PET-OMat-S (machine-learned potential) gives intermetallic WMnRh6 in No. 123 a volume of 14 Å³/atom.